Q: What does GGA-PBEsol give for a (112̄0) slab of Cu₂NiPd (R3̄m) (7.8 Å thick)?
A: The avg. NN distance rNN is 2.436 angstrom, the height difference between the highest and lowest nuclei in the film is 6.807 angstrom and the minimum distance between any two atoms is 2.303 angstrom.

Task: estimate the GGA-PBEsol result for a (101) slab of La₃N₆Ta₂ (~12 Å thick, outermost Ta replaced by Cr).
Answer: avg. NN distance rNN 2.087 angstrom, thickness between the outermost atoms 10.80 angstrom and separation between a replacement atom and the closest atom in the rest of the thin film 1.795 angstrom

Task: estimate the r²SCAN result for a (001) slab of Al₁₂V (Im3̄) (7.5 Å thick).
Answer: avg. NN distance rNN 2.674 angstrom, height difference between the highest and lowest nuclei in the film 6.243 angstrom and minimum distance between any two atoms 2.640 angstrom

Task: estimate the r²SCAN result for a (110) slab of TiV₂ (I4/mmm) (8.6 Å thick).
Answer: avg. NN distance rNN 2.446 angstrom, height difference between the highest and lowest nuclei in the film 6.379 angstrom and minimum distance between any two atoms 2.347 angstrom

Q: What does r²SCAN give for a (112̄0) slab of C₂TiV₂ (R3̄m) (8.8 Å thick)?
A: The avg. NN distance rNN is 1.975 angstrom, the height difference between the highest and lowest nuclei in the film is 7.407 angstrom and the minimum distance between any two atoms is 1.877 angstrom.

Q: What does GGA-PBEsol give for a (110) slab of Al₄MnPd₃ (P4/mmm) (4.2 Å thick)?
A: The avg. NN distance rNN is 2.561 angstrom, the height difference between the highest and lowest nuclei in the film is 2.174 angstrom and the minimum distance between any two atoms is 2.545 angstrom.

Task: estimate the GGA-PBEsol result for a (11-20) film of SrCu (about 8 Å thick, with Ag for the outermost Cu).
Answer: avg. NN distance rNN 2.806 angstrom, thickness between the outermost atoms 6.672 angstrom and separation between a replacement atom and the closest atom in the rest of the thin film 2.568 angstrom

Task: estimate the GGA-PBEsol result for a (001) slab of Co₄Cr (I4/m) (6.9 Å thick) (remark: doubtful).
Answer: avg. NN distance rNN 2.370 angstrom, height difference between the highest and lowest nuclei in the film 5.156 angstrom and minimum distance between any two atoms 2.363 angstrom

Task: estimate the r²SCAN result for the (110) surface of MgHfIr2 (Fm-3m) (8.9 Å film).
Answer: avg. NN distance rNN 2.672 angstrom, height difference between the highest and lowest nuclei in the film 7.385 angstrom and minimum distance between any two atoms 2.620 angstrom

Q: What does r²SCAN give for the (110) surface of Ba4Mg3Ag (P4/mmm) (5.9 Å film)?
A: The avg. NN distance rNN is 3.454 angstrom, the height difference between the highest and lowest nuclei in the film is 3.652 angstrom and the minimum distance between any two atoms is 3.311 angstrom.

Task: estimate the r²SCAN result for a (110) slab of Ag₂CaSe₄Te (Imma) (14.1 Å thick).
Answer: avg. NN distance rNN 2.709 angstrom, height difference between the highest and lowest nuclei in the film 12.27 angstrom and minimum distance between any two atoms 2.526 angstrom

Q: What does r²SCAN give for a (100) slab of Pt₅Ti (Cmmm) (5.8 Å thick)?
A: The avg. NN distance rNN is 2.675 angstrom, the height difference between the highest and lowest nuclei in the film is 3.816 angstrom and the minimum distance between any two atoms is 2.637 angstrom.

Task: estimate the r²SCAN result for a (101̄0) slab of Ge₂SiTi₃Zr₃ (P6̄2m) (6.1 Å thick).
Answer: avg. NN distance rNN 2.638 angstrom, height difference between the highest and lowest nuclei in the film 4.523 angstrom and minimum distance between any two atoms 2.509 angstrom

Task: estimate the GGA-PBEsol result for a (100) film of CaFe2SiP (about 8 Å thick, with Sr for the outermost Ca).
Answer: avg. NN distance rNN 2.358 angstrom, thickness between the outermost atoms 6.409 angstrom and separation between a replacement atom and the closest atom in the rest of the thin film 3.178 angstrom

Task: estimate the GGA-PBEsol result for a (100) slab of AsPU (P4/nmm) (7.6 Å thick).
Answer: avg. NN distance rNN 2.663 angstrom, height difference between the highest and lowest nuclei in the film 5.928 angstrom and minimum distance between any two atoms 2.600 angstrom

Q: What does r²SCAN give for the (110) surface of Pb3Sn3SeTe5 (P2/m) (11.6 Å film)?
A: The avg. NN distance rNN is 2.983 angstrom, the height difference between the highest and lowest nuclei in the film is 10.54 angstrom and the minimum distance between any two atoms is 2.749 angstrom.

Task: estimate the GGA-PBEsol result for a (112̄0) slab of AsPSb₂Zr₄ (P3̄m1) (5.7 Å thick).
Answer: avg. NN distance rNN 2.602 angstrom, height difference between the highest and lowest nuclei in the film 4.244 angstrom and minimum distance between any two atoms 2.449 angstrom

Q: What does GGA-PBEsol give for a (001) slab of NiRuSi (about 10 Å thick, orientation given in the ordered crystal's axes, with iridium in place of the outermost nickel)?
A: The avg. NN distance rNN is 2.342 angstrom, the thickness between the outermost atoms is 9.589 angstrom and the separation between a replacement atom and the closest atom in the rest of the thin film is 2.321 angstrom.

Task: estimate the HSE result for a (010) slab of Cd₅SSeTe₃ (Cm) (8.9 Å thick).
Answer: avg. NN distance rNN 2.645 angstrom, height difference between the highest and lowest nuclei in the film 7.476 angstrom and minimum distance between any two atoms 2.482 angstrom

Task: estimate the HSE result for the (100) surface of SrTe2 (I4/mcm) (13.8 Å film).
Answer: avg. NN distance rNN 2.978 angstrom, height difference between the highest and lowest nuclei in the film 12.68 angstrom and minimum distance between any two atoms 2.769 angstrom

Q: What does r²SCAN give for the (110) surface of Zr2O (Pnnm) (11.4 Å film)?
A: The avg. NN distance rNN is 2.256 angstrom, the height difference between the highest and lowest nuclei in the film is 10.55 angstrom and the minimum distance between any two atoms is 2.197 angstrom.

Q: What does GGA-PBEsol give for a (110) slab of Ca₃Sr₄ (thickness ≈ 10 Å, indexed as {110} in the underlying cubic cell, Y substituted for the outermost Ca)?
A: The avg. NN distance rNN is 3.619 angstrom, the thickness between the outermost atoms is 6.612 angstrom and the separation between a replacement atom and the closest atom in the rest of the thin film is 3.435 angstrom.

Task: estimate the r²SCAN result for a (100) slab of AsCuGeZr (P4/nmm) (5.5 Å thick).
Answer: avg. NN distance rNN 2.550 angstrom, height difference between the highest and lowest nuclei in the film 3.966 angstrom and minimum distance between any two atoms 2.391 angstrom

Q: What does GGA-PBEsol give for a (010) slab of AsSbSe₂U₂ (P2₁/m) (8.0 Å thick)?
A: The avg. NN distance rNN is 2.809 angstrom, the height difference between the highest and lowest nuclei in the film is 6.459 angstrom and the minimum distance between any two atoms is 2.705 angstrom.

Q: What does HSE give for a (100) slab of scandium tantalate (Pmn2₁) (5.9 Å thick)?
A: The avg. NN distance rNN is 1.869 angstrom, the height difference between the highest and lowest nuclei in the film is 5.029 angstrom and the minimum distance between any two atoms is 1.827 angstrom.

Task: estimate the GGA-PBEsol result for a (010) slab of CrRu₂ (Pnma) (8.0 Å thick).
Answer: avg. NN distance rNN 2.387 angstrom, height difference between the highest and lowest nuclei in the film 6.058 angstrom and minimum distance between any two atoms 2.335 angstrom

Task: estimate the r²SCAN result for a (010) slab of AuScY₂ (Imm2) (10.2 Å thick).
Answer: avg. NN distance rNN 2.909 angstrom, height difference between the highest and lowest nuclei in the film 8.185 angstrom and minimum distance between any two atoms 2.756 angstrom

Q: What does r²SCAN give for a (100) slab of Mo₉W₂ (C2/m) (9.6 Å thick)?
A: The avg. NN distance rNN is 2.653 angstrom, the height difference between the highest and lowest nuclei in the film is 8.820 angstrom and the minimum distance between any two atoms is 2.535 angstrom.

Task: estimate the r²SCAN result for a (100) slab of Au₂InPd (I4̄m2) (4.1 Å thick).
Answer: avg. NN distance rNN 2.811 angstrom, height difference between the highest and lowest nuclei in the film 2.254 angstrom and minimum distance between any two atoms 2.788 angstrom

Q: What does r²SCAN give for a (001) slab of AuBiTe (P2₁3) (6.9 Å thick)?
A: The avg. NN distance rNN is 2.817 angstrom, the height difference between the highest and lowest nuclei in the film is 5.585 angstrom and the minimum distance between any two atoms is 2.794 angstrom.

Q: What does HSE give for the (311) surface of CaF2 (Fm-3m) (8.2 Å film)?
A: The avg. NN distance rNN is 2.215 angstrom, the height difference between the highest and lowest nuclei in the film is 7.293 angstrom and the minimum distance between any two atoms is 2.112 angstrom.

Task: estimate the GGA-PBEsol result for a (112̄0) slab of AuIn₂Ni (~8 Å thick, outermost In replaced by Ag).
Answer: avg. NN distance rNN 2.572 angstrom, thickness between the outermost atoms 6.337 angstrom and separation between a replacement atom and the closest atom in the rest of the thin film 2.595 angstrom